{"formula": "a free-standing (100) film of 6 cation layers cut from polar orthorhombic (Pca21) HfO2", "case": "polar axis c, 1×2 cell, bare, doped with 2 Gd for Hf and 1 O vacancy per 51 Å² cell, dopants in the second cation layer", "xc": "one-shot HSE06 on r2SCAN+rVV10 orbitals and geometries", "remark": "not checked against measurements", "dissolution energy of bixbyite Gd2O3 with displaced host cations forming monoclinic HfO2 [eV per Gd]": 0.551}
{"formula": "T-phase (P42/nmc) ZrO2 (101) film with 6 layers of metal ions and vacuum on both sides", "case": "indexing cell 3.6 × 3.6 × 5.2 Å, adsorbates: none, defects per 45 Å² cell: 2 Gd_Zr and 1 V_O, dopant location: middle layers", "xc": "r2SCAN on r2SCAN+rVV10 geometries", "remark": "not checked against measurements; the doped film is only metastable", "dissolution energy of bixbyite Gd2O3 with displaced host cations forming monoclinic ZrO2 [eV per Gd]": -0.166, "magnitude of the change in the vacuum-level step ΔE_vac due to doping [eV]": 0.05}
{"formula": "freestanding Hf0.5Zr0.5O2 membrane with (001) faces and 6 cation layers, derived from the polar oIII polymorph (Pca2_1)", "case": "polar axis c, Hf and Zr in alternate planes, 1×2 cell, with 2 × (OH⁻ added on the positive face and H⁺ added on the negative face), doped with 2 Gd for Hf and 1 O vacancy per 53 Å² cell, dopants in the middle layers", "xc": "r2SCAN+rVV10", "remark": "not checked against measurements; the doped film is only metastable", "dissolution energy of bixbyite Gd2O3 with displaced host cations forming monoclinic HfO2 [eV per Gd]": 0.140}